First-principles data

| crystal | symmetry | system | theory | remark | result |
|---|---|---|---|---|---|
| tetragonal TaCo4Al3 | I4/mmm, No. 139 | - | PBEsol | - | volume 12.0 Å³ per atom |
| monoclinic Ba3SrMg2Si4O14 | Cm, No. 8 | +3% uniaxial strain along [010] | PBEsol | - | volume 15.1 Å³ per atom |
| triclinic C2H5N11O2 | P-1, No. 2 | at 4.5 GPa | r²SCAN+D3(BJ) | doubtful | mean electron effective mass 6.32 electron masses |
| C14H26PdO6 | P-1 | - | HSE06 | doubtful | hole mass (harmonic mean over directions) 6.375 m_e |
| orthorhombic Hg3CdS4 | Amm2, No. 38 | - | r2SCAN | - | formation energy -0.34 eV per atom |
| MgPbSSe | P-6m2 | +0.8% biaxial strain in the (0001) plane | PBEsol | - | energy relative to the unstrained cell 0.922 meV/atom; mean in-plane stress, positive in tension 0.835 GPa |
| CoNiCu | P3m1 | at 12 GPa | PBEsol | - | density of states within about 0.2 eV of the Fermi level 0.994 states/eV per atom; mean Fermi velocity 3.136 10⁵ m/s; spin polarisation near the Fermi level -65.13 %; largest spin moment on one atom 1.502 μB; magnetocrystalline anisotropy (positive for an easy axis) 0.034 meV/atom; magnetocrystalline anisotropy per volume (positive for an easy axis) 0.541 MJ/m³ |
| rhombohedral AgIn2Cl7 | R-3m, No. 166 | - | SevenNet-0 (machine-learned potential) | without LO-TO splitting | highest zone-center phonon frequency 284 cm⁻¹ |